Calculated properties

Cu3AlIn2O6 [C2/m] by PBE+D3 (remark: doubtful: it includes the strain energy of another functional's geometry) -> mixing energy relative to CuInO2 and CuAlO2 in the R-3m structure 31.74 meV atom⁻¹